Calculated properties

Crystal & Space group & System & Functional & Result \\
\hline
SnHfO$_4$ & Cmmm & - & DFT-r2SCAN & lowest zone-centre optic mode frequency (negative when imaginary) 121.2 cm^-1; mean κ$_{lat}$ (T = 300 K) 32.54 W m-1 K-1; mean phonon thermal conductivity κ$_{ph}$ at 300 K, excluding phonon-isotope scattering 33.15 W m-1 K-1 \\
ZrTa3Si4Te4 & I4mm & +2.4% biaxial strain in the (001) plane & r2SCAN+D3(BJ) & lowest zone-centre optic mode frequency (negative when imaginary) 70.34 cm^-1 \\